DFT results

crystal  space group  system  theory  remark  result
SnPO3F  P21/c  sheet, 1 layer  rVV10  -  theoretical energy band gap 3.66 eV
BaSr2In3  P4/mmm  -  v2-sregTM  -  electronic density of states near the Fermi level (within about 0.2 eV) 0.661 states/eV per atom
SrZr2Pt2  I4/mmm  neutral platinum vacancy (VPt), supercell size: 25 atoms  PBEsol  -  electronic density of states near the Fermi level (within about 0.4 eV) 0.723 states/eV per atom
Sr8ZnBi5  I-4  -  HSE06  -  electronic density of states near the Fermi level (within about 0.4 eV) 0.349 states/eV per atom
Chevrel phase CeMo6S8  -  substitutional chromium impurity at the molybdenum site (CrMo), sublattice concentration 1/12  r2SCAN-L  -  theoretical largest spacing between adjacent energy levels near the Fermi level 0.251 eV; theoretical gap between the highest occupied and lowest unoccupied levels 0.251 eV
Ga6P2As3Sb  Pmm2  neutral Sb-on-P antisite, 24-atom cell, from the pure elements  r2SCAN+SOC  doubtful: it includes the strain energy of another functional's geometry  ΔE_f 0.88 eV
Ca2ZnGa6  C2/m  -  MACE-MPA-0 (machine-learned potential)  -  shear modulus (VRH average) 18.28 GPa; Hill-averaged Young's modulus 48.02 GPa; isotropic Poisson ratio (VRH) 0.313; longitudinal sound velocity v_l (polycrystalline) 3.595 km s⁻¹; transverse wave speed c_T in a polycrystalline solid 1.875 km s⁻¹; Debye characteristic temperature from elastic data 230.1 K
Pb3Sn2SeTe4  I4/mmm  (110) surface, 12.6 Å film  r2SCAN+rVV10  -  EA 3.60 eV
K3NaH4S4  P1  -  PET-OMAD-S (machine-learned potential)  -  transverse wave speed c_T in a polycrystalline solid 1.407 km s⁻¹; Debye characteristic temperature from elastic data 155.8 K
Sc2Ir5B2Si  P4/mbm  neutral scandium vacancy (VSc), supercell size: 40 atoms  r2SCAN  -  mean radial shift ⟨Δr⟩ of the defect's first neighbours (negative if inward) -0.018 angstrom; greatest distance moved by any host atom 0.122 angstrom
Fe3GeTe2  P6_3/mmc  2D form, 2-layer stack  r2SCAN+D3(BJ)  -  theoretical energy band gap 0.00 eV
Co2Pd3  R-3m  (10-11) surface, 9.2 Å film  PBEsol  -  surface energy σ 2.04 J m⁻²
ZrMoTe4  Cm  -  LDA  -  electronic density of states near the Fermi level (within about 0.2 eV) 0.678 states/eV per atom
HfSi2  -  slab cut parallel to the (0001) plane, approximately 11 Å thick, with Zr on the outermost Hf sites  HSE06  doubtful  electronic density of states near the Fermi level (within about 0.2 eV) 0.293 states/eV per atom
Ca4PdAg  P4/mcc  -  HSE06  -  electronic density of states near the Fermi level (within about 0.4 eV) 0.600 states/eV per atom
Sr2ZnTeO6  C2/m  substitutional antimony impurity at the zinc site (SbZn), sublattice concentration 1/4  SevenNet-0+D3(BJ) (machine-learned potential)  -  substitution energy 1.65 eV
CdZn2S3  Cmc2_1  -  PBEsol  -  crystal density 4.489 g/cm³; mean NN distance 2.355 angstrom; lattice parameter along the a axis 11.69 angstrom; lattice constant b 6.753 angstrom; unit-cell edge length c 6.361 angstrom; Cd–neighbour distance averaged over the 4 closest atoms 2.524 angstrom
MgScAlO4  Imma  neutral fluorine at an interstitial site (F(i)), 28-atom simulation cell, with respect to the elemental phases  HSE06  doubtful: it includes the strain energy of another functional's geometry  ΔE_f 1.35 eV
V5Cr4Zn(101)  P4/mmm  film thickness 11.4 Å  HSE12s  -  theoretical energy band gap 0.00 eV
Ba2GaSnAs(010)  P2_1/m  film thickness 6.9 Å  PBEsol  -  vacuum work function 3.52 eV
TaWReS6  Cm  -  HSE12s+SOC  -  theoretical energy band gap 0.97 eV
Nb3Au  Pm-3n  In substituting for Au, 1 in 8  r2SCAN  -  lattice parameter along the a axis 5.228 angstrom; average bond length at the dopant site (12 nearest neighbors) 2.931 angstrom; volume change per atom 0.637 %
Hf2VS6  R-3  2D form, 1L  rVV10  -  vacuum work function 6.09 eV
SnGeSeTe(010)  R3m  film thickness 10.4 Å  LDA  doubtful: it includes the strain energy of another functional's geometry  surface energy σ 0.47 J m⁻²